Formula	Symmetry	Method	Result
CsKTa2S6 (cesium potassium tantalum sulfide)	R3m, no. 160	r²SCAN	ΔE_f -1.19 eV per atom
Rb2PtCl4 (rubidium platinum chloride)	P4/mmm, no. 123	r2SCAN+rVV10	cell volume per atom 31.1 A^3/atom
ZnTi2SnO6 (zinc titanium tin oxide)	P-3, no. 147	HSE06	theoretical bandgap energy 2.84 eV
MgZnO2	Pna21	r2SCAN, for one domain at 0 K	unsigned longitudinal piezoelectric modulus d in the c direction 15.8 pC/N
Sr-In-Sn compound SrInSn	P63mc, no. 186	r²SCAN	electrical resistivity at 300 K 60.0 μΩ cm
KLiS (potassium lithium sulfide)	P4/nmm, no. 129	LDA	absorption length at 30.4 nm (TDDFT) 71.4 nm; absorption length at 58.4 nm (TDDFT) 16.6 nm; R(30.4 nm) from TDDFT 0.42 %; R(58.4 nm) from TDDFT 2.7 %; absorption length ratio L_abs(30.4 nm)/L_abs(58.4 nm) 4.3
RbSrBiO3 (rubidium strontium bismuth oxide)	P3, no. 143	r²SCAN	ΔE_f -1.99 eV per atom
Ba2OsH6 (barium osmium hydride)	Fm-3m, no. 225	r2SCAN+rVV10	cell volume per atom 14.3 A^3/atom
AgCO2	C2/m, no. 12	r2SCAN+D4	magnetic moment 0.00 Bohr magnetons per atom
RbHgGeF6	P-1	HSE06	magnetic moment 0.00 Bohr magnetons per atom
KAc2SbTe5	Pmm2, no. 25	r2SCAN+rVV10	mass density 6.55 g/cm3; E_compound − E_competing phases 75 meV/atom; crystal binding energy relative to isolated atoms 3.95 eV per atom; total DOS at the Fermi energy 0.20 per eV per atom
AgI (silver iodide)	P-3m1, no. 164	r2SCAN+D4	magnetic moment 0.00 Bohr magnetons per atom
CsScPt4P2	P4/mmm	r2SCAN+rVV10	ΔE_f -0.59 eV per atom
SnSbTe	P-3m1	r2SCAN+rVV10	mass density 6.28 g/cm3; E_compound − E_competing phases 13 meV/atom; crystal binding energy relative to isolated atoms 3.10 eV per atom; total DOS at the Fermi energy 0.03 per eV per atom
Tl2Cu2HfTe4 (thallium copper hafnium telluride)	P42/mcm, no. 132	HSE06	theoretical direct gap E_g^dir 1.28 eV
NaSr2As (sodium strontium arsenide)	R-3m, no. 166	HSE06	theoretical bandgap energy 0.00 eV
IrTeI	Pmmn	HSE06 with spin-orbit coupling	HSE06 band gap including spin–orbit coupling 0.00 eV; signed inversion gap at the HSE06 level (positive if normal, negative if inverted) 0.25 eV
CuSiBO4	I-4, no. 82	r²SCAN	magnetic moment 0.00 Bohr magnetons per atom
NaTaCl6 (sodium tantalum chloride)	P42/mcm, no. 132	r²SCAN	theoretical bandgap energy 2.88 eV
TiWTc2	Fm-3m	r²SCAN	cell volume per atom 14.9 A^3/atom
Pb3O2Br2	Pnma, no. 62	r2SCAN+rVV10	effective hole mass m_h* along the direction of largest mass 6.83 m₀; splitting between the top two valence bands at the VBM 0.08 eV; smallest splitting between the lowest and next conduction bands near the conduction band minimum 0.00 eV; minimum energy spacing between the highest and second-highest valence bands near the band edge 0.00 eV; abs(E_c↑ − E_c↓) 0.00 eV; absolute VBM offset between spin channels 0.00 eV
RbK2Se3 (rubidium potassium selenide)	Amm2, no. 38	r2SCAN+rVV10	magnetic moment 0.00 Bohr magnetons per atom
Sb2O2(CO3)	C2221	HSE06	theoretical direct gap E_g^dir 3.71 eV
Li2Hg2GeTe5	P1	r²SCAN	ΔE_f -0.45 eV per atom